Computed values

| formula | system | theory | remark | result |
|---|---|---|---|---|
| SiHCl<sub>2</sub> on the Si-precovered (16.9 atoms nm⁻²), Si-terminated tetragonal MoSi<sub>2</sub>(112) surface | simulation cell of 1.24 nm² in the surface plane | rev-vdW-DF2 | the surface itself rearranges; the layer rearranges into a lower form than its reference; the layer has a lower arrangement that the search missed | net Bader charge on the adsorbate -0.21 e; work function change on adsorption 0.08 eV; highest harmonic wavenumber of the adsorbate 2149 cm-1 |
| aqueous half-reaction [RuO2F2(H2O)2] + 2 H⁺ + 2 e⁻ ⇌ [RuF2(OH)2(H2O)2] | - | PBE0-D3(BJ)/SMD//B3LYP-D4 with 12 explicit outer waters | the method's mean absolute error on like measurements is 0.19 V | standard reduction potential vs SHE 1.36 V |
| gas-phase fragmentation of the CH<sub>3</sub>⁻ anion to H⁻ and neutral CH<sub>2</sub> | - | ωB97M-V//ωB97X-D3(BJ) | not checked against measurements | dissociation energy at 0 K 4.00 eV |
| O vacancy near the interface in HfO<sub>2</sub>/SiO<sub>2</sub>/Si(001) | Si(001)/a-SiO<sub>2</sub>, lower interface (#4), 2.6 Å into the SiO<sub>2</sub>, bonded to 2 Si | HSE06 | one site in one model | net spin moment (charge state 0) 0.00 μB; shortest distance across the vacancy, Si-Si (charge state 0) 5.32 Å |
| hydrogen-passivated (2×1) reconstruction of the silicon (001) surface, outside the reaction site | reaction C2H4(g) → C2H4* (addition to dangling bonds; one C atom bonds to each site) at the two atoms of one dimer (bare Ge and bare Ge), 2.36 nm² slab cell | RPBE//r²SCAN+rVV10 | not checked against measurements | adsorption energy before reaction (negative if bound) -0.08 eV; reaction energy (from the separated reactants to the product) -0.79 eV |
| Ru (0001), bare | reaction [C2H5O]* + HfCp(NMe2)3 → NMe2* + [C2H5O]Hf(C5H5)(NMe2)2 (HfCp(NMe2)3 = (cyclopentadienyl)tris(dimethylamido)hafnium) at a full inhibitor layer of ethanol (bound by EtOH → C2H5O* + ½ H2; 5.7 per nm²), less one molecule per cell,, lateral cell area: 1.57 nm² | optB88-vdW//r²SCAN+rVV10 | not checked against measurements | reaction energy (from the separated reactants to the adsorbed products) -0.55 eV |
| bare α-Al2O3(0001) | ordered monolayer of the thiol C2H6S (R-SH → RS* + H*, R = ethyl, H* on a surface anion), 5.11 molecules per nm², 1 per cell | BEEF-vdW on rev-vdW-DF2 geometries | not checked against measurements | reaction energy per molecule (from the uncoated surface and the gas, negative if favourable) -1.34 eV |
| TiN (100), bare | reaction TiCl4 → TiCl3* + Cl* at a full inhibitor layer of acetylacetone (enol) (bound by Hacac → C5H7O2* + ½ H2; 3.4 per nm²), less one molecule per cell,, lateral cell area: 1.78 nm² | rev-vdW-DF2//r²SCAN+rVV10 | not checked against measurements | reaction energy (from the separated reactants to the adsorbed products) -2.83 eV |